First-principles data

When HfTi2Zn3(101) surface (space group P4/mmm, No. 123) (film 12.0 angstroms in thickness) is calculated with r2SCAN+SOC, the calculated VBM–CBM gap is 0.00 eV.
When WIr3(111) surface (space group Pm-3m, No. 221) (film 8.9 angstroms in thickness) is calculated with WC (remark: doubtful: it includes the strain energy of another functional's geometry), the surface energy per unit area is 2.63 J m-2.
We ran PBEsol+DMFT on a slab cut parallel to the (001) plane of Hf2CoNi6 (thickness t ≈ 12 Å (ordered-cell indices)) and found that its highest long-lived on-site d-electron moment in the paramagnetic (PM) phase is 0.425 μ_B, its largest instantaneous d-electron local moment is 1.468 μ_B and its mass enhancement factor is 1.569.
We ran optB88-vdW on the (100) surface of LaY4P5 (space group Immm) (8.0 Å film) (remark: doubtful) and found that its WF is 3.48 eV.
We ran MACE-MPA-0+D3(BJ) (machine-learned potential) on a neutral O vacancy (site 1 of 2) in BaSr2Ti3O9 (space group P-3m1) (30-atom cell, from the pure elements) and found that its E_form is 5.29 eV.
We ran PBEsol on CoPd2Al3(101) surface (space group P4/mmm, No. 123) (film 11.1 angstroms in thickness) and found that its surface energy per unit area is 2.08 J m-2.
When the (10-10) surface of SrMg2Au4Al (space group R-3m) (3.9 Å film) is calculated with PBEsol, the surface energy per unit area is 0.96 J m-2.
When Pb_Sb in SnSbAs2 (space group R3m, No. 160) (1 in every 7 substituted) is calculated with rVV10, the electronic density of states near the Fermi level (within about 0.4 eV) is 0.459 states/eV per atom.
We ran r2SCAN on W5Mo4(101) surface (space group I4/mmm, No. 139) (film 11.9 angstroms in thickness) and found that its electronic density of states near the Fermi level (within about 0.2 eV) is 0.725 states/eV per atom.
When the (001) surface of Zr2Ni7 (space group C2/m) (6.0 Å film) is calculated with r2SCAN, the average nearest-neighbor distance is 2.455 Å, the vertical distance between the film's topmost and bottommost nuclei is 4.013 Å and the shortest interatomic distance d_min is 2.325 Å.
When Vac_Ag^{0} in Ag3Te (space group Pm-3m, No. 221) (32-atom supercell, Ag-rich conditions) is calculated with r2SCAN+SOC (remark: doubtful: it includes the strain energy of another functional's geometry), the E_form is -0.11 eV.
We ran PBEsol on MgAlB4 (space group P6/mmm, No. 191) and found that its electronic density of states near the Fermi level (within about 0.4 eV) is 0.121 states/eV per atom.